Crystal, Space group, System, Functional, Remark, Result, experiment
Nb8Mn, I4/mmm, "(100) surface, 9.7 Å film", PET-OMat-S (machine-learned potential), -, surface formation energy 2.21 J/m2, -
monoclinic Ni₆Pd₂CoFe₃, Pm, "Ga substitutional on Fe (GaFe) (next to 9 Ni and 3 Pd), 1 of 6 replaced", HSE06, -, N(E) within ~0.4 eV of EF 0.228 states/eV per atom; spin polarization ratio near the Fermi energy -16.49 %; total magnetization of the cell 31.89 μ_B; largest atomic spin magnetic moment 3.585 μ_B, -
Fe6BSiGe, P-6, -, PBEsol, -, formation energy -0.32 eV atom⁻¹, -
monoclinic ReMo₂Se₆, Cm, -, rVV10, -, calculated bandgap 0.00 eV, -
chalcopyrite TlAgS₂, -, -, r²SCAN, -, bulk elastic modulus 54 GPa, -
monoclinic GaInAl₄P₄As₂, Cm, -, MVS, doubtful, me* 0.33 m₀, -
HfMo2O8, P-3m1, "sheet, 1 layer", r²SCAN+rVV10, -, cleavage energy 0.48 J/m2, -
monoclinic Ag₅Pd₄, C2/m, "Cu substitutional on Pd (CuPd) (next to 8 Ag and 4 Pd), 1 of 16 replaced", PET-OMat-S (machine-learned potential), -, substitutional energy 0.13 eV, -
ordered In₀.₈₇₅Ga₀.₁₂₅Se, -, "neutral Se on the In site (SeIn) (site 1 of 3) in a sheet, simulation box of 32 atoms", HSE06, doubtful, EA 5.26 eV, -
Sr3MoO6, R-3, "K substituting for Sr, 1 in 12", HSE06, -, substitutional energy 4.49 eV, -
tetragonal AlAgSe₂(101), P4₂/m, 12.9 Å thin film, r²SCAN, -, EA 3.32 eV, -
SrMg2PtGa, I4mm, -, HSE06, -, N(E) within ~0.2 eV of EF 0.440 states/eV per atom, -
NbVMo2, Fm-3m, "(110) surface, 8.8 Å film", r²SCAN, -, surface formation energy 2.75 J/m2, -
Heusler SnPd₂Er, -, -, WC, -, N(E) within ~0.2 eV of EF 4.611 states/eV per atom; avg. Fermi velocity vF 0.746 10⁵ m/s; spin polarization ratio near the Fermi energy -90.21 %; largest atomic spin magnetic moment 2.542 μ_B, "ordered moment = 5.7 μB (L2_1 (Heusler), for Er)"
Mg2CuAl, P4mm, "(110) surface, 8.5 Å film", r²SCAN+rVV10, -, E_vac − EF 3.99 eV, -
hexagonal Ga₃In₂NiY₃(10-10), P-62m, 18.4 Å thin film, PBEsol, -, N(E) within ~0.2 eV of EF 0.496 states/eV per atom, -
monoclinic Ni₃Ru₄Cu, P2/m, -, r²SCAN, -, cell volume per atom 12.3 Å^3/atom, -
orthorhombic HgTl₂Se₂, Pbam, -, HSE06, -, cell volume per atom 33.6 Å^3/atom, -
monoclinic Sc₂SrTe₄, P2₁/m, "Bi substitutional on Te (BiTe) (next to 3 Sc), 1 of 16 replaced", HSE06, -, calculated largest Eg near the Fermi energy 0.221 eV; calculated HOMO-LUMO gap 0.000 eV, -
monoclinic V₂Y₂O₇, C2/m, "S substitutional on O (S_O) (site 3 of 3), 1 of 21 replaced", r²SCAN0, doubtful, calculated largest Eg near the Fermi energy 2.338 eV, -
MnPSe4, C2/m, "sheet, 2 layers", HSE06, -, N(E) within ~0.2 eV of EF 0.272 states/eV per atom; spin polarization ratio near the Fermi energy -4.32 %; largest atomic spin magnetic moment 3.518 μ_B, -
trigonal AlCr₇VTa₃, P3m1, "neutral Cr vacancy (Vac_Cr) (site 1 of 3), simulation box of 36 atoms", LDA, -, N(E) within ~0.4 eV of EF 0.907 states/eV per atom, -
Li3Al2GaO6, Cm, -, PBEsol, doubtful, directionally averaged hole effective mass (harmonic mean) 1.397 m₀, -
tetragonal ZnRh₂Nb(100), I4/mmm, 6.1 Å thin film, r²SCAN, -, surface formation energy 2.46 J/m2, -
CoAgAl2, I-4m2, "(100) surface, 11.0 Å film", r²SCAN+rVV10, -, surface formation energy 1.90 J/m2, -
La₂Mg₆Ge₃, -, "thin (10-10)-oriented layer, ~7 Å thick, indexed on the ordered crystal's axes", v2-sregTM, -, N(E) within ~0.2 eV of EF 0.363 states/eV per atom, -
delafossite AlCuO₂, R-3m, "Tl substitutional on Al (TlAl), 1 of 16 replaced", HSE06, -, calculated largest Eg near the Fermi energy 3.033 eV; calculated HOMO-LUMO gap 3.033 eV, -
In4AlP2Sb3, Imm2, -, PET-OMat-S (machine-learned potential), -, cell volume per atom 30.8 Å^3/atom, -
monoclinic Ga₂In₆TeSe₇, Cm, "2D slab, number of layers: 2", r²SCAN+D3(BJ), doubtful, EA 4.19 eV, -
rhombohedral VZrHfS₆, R3, "2D slab, number of layers: 1", HSE06+D3(BJ), -, magnetic moment 0.11 μB per atom, -
tetragonal ordered Ge₀.₃₇₅Si₀.₆₂₅, P-4m2, "neutral Si on the Ge site (SiGe) (site 1 of 2), 32-site supercell, μ_Ge at the Ge-rich limit", PBEsol, -, defect formation energy -0.06 eV, -
orthorhombic SnCu₂S₃(110), Cmc2₁, 11.4 Å thin film, r²SCAN, -, avg. NN distance rNN 2.285 angstrom; geometric slab thickness excluding atomic radii 9.748 angstrom; minimum interatomic distance 2.200 angstrom, -